A Si atom (bonded to 4 O at 1.57 to 1.82 Å; 2.7 Å from the defect's centre; 5.3 Å into the amorphous SiO2 from the interface) at an O vacancy (charge +2; 4.3 Å into the amorphous SiO2 from the interface) in a stack of SiO2-covered GaN(1-100) was studied in PBEsol ΔSCF on HSE06 geometries (remark: atoms' shifts narrowly missed their lab check; one small model of the interface; the frozen core made Si's shifts 12% too large in test molecules), where its final-state component of the Si 2p CLS vs. the same atom in the defect-free cell equals -0.07 eV.